Computed values

Formula & Space group & Method & Remark & Energy of mixing from PdCoO2 and PtCoO2 in the R-3m structure [meV/atom] \\
\hline
Pd$_{2}$PtCo$_{3}$O$_{6}$ & C2/m & LDA+U & doubtful: it includes the strain energy of another functional's geometry & 1.953 \\
PdPt2Co3O6 & C2/m & PBEsol & - & 2.183 \\